First-principles data

We ran r²SCAN on WRh3Pt [P-1] and found that its permittivity at 633 nm (ε1) is -11 and its permittivity at 633 nm (ε2) is 43.
When scandium copper silicide (ScCu₂Si₂) [I4/mmm, no. 139] is calculated with r²SCAN, the permittivity at 633 nm (ε1) is 1.4 and the permittivity at 633 nm (ε2) is 22.
We ran r²SCAN on Mg₃ZnIn₂ intermetallic [Ibam, no. 72] and found that its permittivity at 633 nm (ε1) is -24 and its permittivity at 633 nm (ε2) is 43.
When Rh₅ZnIn₄ intermetallic [P4/mmm, no. 123] is calculated with r²SCAN, the permittivity at 633 nm (ε1) is -0.10 and the permittivity at 633 nm (ε2) is 19.
When Zr₂MoGa intermetallic [P4/mmm, no. 123] is calculated with r²SCAN, the permittivity at 633 nm (ε1) is 11 and the permittivity at 633 nm (ε2) is 21.
When gold arsenide (AuAs₂) [Pnnm, no. 58] is calculated with r²SCAN, the permittivity at 633 nm (ε1) is 1.8 and the permittivity at 633 nm (ε2) is 24.
We ran r²SCAN on SrMg2Au4Zn [R-3m] and found that its permittivity at 633 nm (ε1) is -10 and its permittivity at 633 nm (ε2) is 25.
When SrRh6Si4 [P-6m2] is calculated with r²SCAN, the permittivity at 633 nm (ε1) is 4.1 and the permittivity at 633 nm (ε2) is 23.
When yttrium magnesium iridium germanide (Y₂MgIr₃Ge₄) [P-4m2, no. 115] is calculated with r²SCAN, the permittivity at 633 nm (ε1) is -4.0 and the permittivity at 633 nm (ε2) is 12.
We ran r²SCAN on Ba₅Ga₂Al₃Pb intermetallic [P-6m2, no. 187] and found that its permittivity at 633 nm (ε1) is 2.3 and its permittivity at 633 nm (ε2) is 20.
We ran r²SCAN on Y2Pd3AlGe4 [P-4m2] and found that its permittivity at 633 nm (ε1) is 2.2 and its permittivity at 633 nm (ε2) is 19.
When Mg₃Au₃Ga₂ intermetallic [C2/m, no. 12] is calculated with r²SCAN, the permittivity at 633 nm (ε1) is -26 and the permittivity at 633 nm (ε2) is 19.
When V₂MoCo intermetallic [P4/mmm, no. 123] is calculated with r²SCAN, the permittivity at 633 nm (ε1) is -3.1 and the permittivity at 633 nm (ε2) is 40.
We ran r²SCAN on Sr₂IrAl₂ intermetallic [R-3m, no. 166] and found that its permittivity at 633 nm (ε1) is -5.8 and its permittivity at 633 nm (ε2) is 8.6.
When Hf₂MoRu intermetallic [P4/mmm, no. 123] is calculated with r²SCAN, the permittivity at 633 nm (ε1) is -3.2 and the permittivity at 633 nm (ε2) is 21.
When Mg₆PtAu₂ intermetallic [P-62m, no. 189] is calculated with r²SCAN, the permittivity at 633 nm (ε1) is -19 and the permittivity at 633 nm (ε2) is 17.
We ran r²SCAN on HfNi₄Al₃ intermetallic [R-3m, no. 166] and found that its permittivity at 633 nm (ε1) is 0.21 and its permittivity at 633 nm (ε2) is 15.
We ran r²SCAN on ZrRh₄Zn₂In intermetallic [P4/mmm, no. 123] and found that its permittivity at 633 nm (ε1) is 5.7 and its permittivity at 633 nm (ε2) is 23.
We ran r²SCAN on ScPd₂Zn₉ intermetallic [R-3m, no. 166] and found that its permittivity at 633 nm (ε1) is -1.6 and its permittivity at 633 nm (ε2) is 22.
We ran r²SCAN on La₄IrPtAu₂ intermetallic [P2/m, no. 10] and found that its permittivity at 633 nm (ε1) is -19 and its permittivity at 633 nm (ε2) is 16.
We ran r²SCAN on Mg₂Pd₂Al intermetallic [C2/c, no. 15] and found that its permittivity at 633 nm (ε1) is -12 and its permittivity at 633 nm (ε2) is 17.
When barium palladium tin arsenide (Ba₂Pd₄SnAs₃) [P-4m2, no. 115] is calculated with r²SCAN, the permittivity at 633 nm (ε1) is -6.0 and the permittivity at 633 nm (ε2) is 8.9.
We ran r²SCAN on SrAgGa₂Sn intermetallic [Imm2, no. 44] and found that its permittivity at 633 nm (ε1) is 5.3 and its permittivity at 633 nm (ε2) is 25.
When HfZrGa₂ intermetallic [I4₁md, no. 109] is calculated with r²SCAN, the permittivity at 633 nm (ε1) is 0.31 and the permittivity at 633 nm (ε2) is 14.
We ran r²SCAN on scandium hafnium tin carbide (ScHfSnC) [P-3m1, no. 164] and found that its permittivity at 633 nm (ε1) is 2.1 and its permittivity at 633 nm (ε2) is 18.
We ran r²SCAN on Sr2NiCu3 [Fmmm] and found that its permittivity at 633 nm (ε1) is -2.2 and its permittivity at 633 nm (ε2) is 13.
We ran r²SCAN on nickel indium boride (Ni₂₁InB₂₀) [Pm-3m, no. 221] and found that its permittivity at 633 nm (ε1) is -0.23 and its permittivity at 633 nm (ε2) is 14.
When calcium scandium rhodium boride (Ca₂ScRh₅B₂) [P4/mbm, no. 127] is calculated with r²SCAN, the permittivity at 633 nm (ε1) is -1.7 and the permittivity at 633 nm (ε2) is 17.
We ran r²SCAN on ScAu₄In intermetallic [C2/m, no. 12] and found that its permittivity at 633 nm (ε1) is -5.7 and its permittivity at 633 nm (ε2) is 25.
We ran r²SCAN on SrPd₂Sn intermetallic [Pnma, no. 62] and found that its permittivity at 633 nm (ε1) is 1.6 and its permittivity at 633 nm (ε2) is 18.
When AuSn intermetallic [Pnma, no. 62] is calculated with r²SCAN, the permittivity at 633 nm (ε1) is -22 and the permittivity at 633 nm (ε2) is 27.
We ran r²SCAN on Ta₄BTe₅ [C2/m, no. 12] and found that its permittivity at 633 nm (ε1) is 7.6 and its permittivity at 633 nm (ε2) is 13.